First-principles data

* ordered Cd$_{0.5}$Hg$_{0.5}$Ni$_2$O$_4$ in F$\bar{4}$3m: LDA magnetic moment 0.19 μB/atom